First-principles data

crystal & symmetry & system & method & remark & result \\
\hline
B2 ScAg & Pm-3m & (110) surface, 7.2 Å film & DFT (r2SCAN) & - & N(E) within ~0.2 eV of E$_F$ 1.024 states/eV per atom \\
UOS & P4/nmm & (100) surface, 3.7 Å film & r2SCAN+SOC & doubtful & N(E) within ~0.2 eV of E$_F$ 0.508 states/eV per atom \\
tetragonal BaMg intermetallic & P4/mmm & (110)-oriented surface, slab thickness = 12.2 Å & rev-vdW-DF2 & - & N(E) within ~0.2 eV of E$_F$ 1.057 states/eV per atom \\
tetragonal Rh$_4$Ni$_5$ intermetallic & I4/mmm & - & DFT (PBEsol) & - & N(E) within ~0.2 eV of E$_F$ 1.615 states/eV per atom; spin polarization near the Fermi level -11.76 %; Voigt–Reuss–Hill shear modulus 117.4 GPa; aggregate Young's modulus Y (VRH) 304.0 GPa; C11 425.5 GPa; C12 131.5 GPa \\
TaW2Mo & P4mm & (110) surface, 9.0 Å film & DFT (PBEsol) & - & N(E) within ~0.2 eV of E$_F$ 0.696 states/eV per atom \\
monoclinic V$_8$Mo$_4$Cr intermetallic & C2/m & (110)-oriented surface, slab thickness = 7.6 Å & optPBE-vdW & - & N(E) within ~0.2 eV of E$_F$ 1.239 states/eV per atom \\
(101)-oriented tetragonal CeCuOTe surface & P4/nmm & slab thickness = 11.1 Å & optPBE-vdW & - & N(E) within ~0.2 eV of E$_F$ 1.343 states/eV per atom; spin polarization near the Fermi level 98.91 %; maximum local spin moment 0.947 Bohr magnetons \\
hexagonal zirconium cobalt carbide (ZrCoC) & P$\bar{6}$2m & (10$\bar{1}$0)-oriented surface, slab thickness = 10.3 Å & DFT (PBEsol) & - & N(E) within ~0.2 eV of E$_F$ 0.659 states/eV per atom; spin polarization near the Fermi level 6.29 %; maximum local spin moment 0.516 Bohr magnetons \\
(10$\bar{1}$0)-oriented hexagonal Sb$_2$SiZr$_6$ surface & P$\bar{6}$2m & slab thickness = 6.5 Å & DFT (PBEsol) & - & N(E) within ~0.2 eV of E$_F$ 1.023 states/eV per atom \\
(100)-oriented tetragonal Br$_2$Cl$_4$Rb$_2$Ru surface & I4/mmm & slab thickness = 3.6 Å & DFT (PBEsol) & - & N(E) within ~0.2 eV of E$_F$ 0.834 states/eV per atom; spin polarization near the Fermi level -100 %; maximum local spin moment 1.319 Bohr magnetons \\
NaCl-type NTh & - & - & hybrid DFT (HSE06) & - & N(E) within ~0.2 eV of E$_F$ 0.393 states/eV per atom; mean magnitude of the group velocity on the Fermi surface 8.993 10⁵ m/s \\
orthorhombic barium strontium gallium silicide (BaSr$_2$Ga$_2$Si$_2$) & Immm & - & r2SCAN+SOC & - & N(E) within ~0.2 eV of E$_F$ 0.294 states/eV per atom \\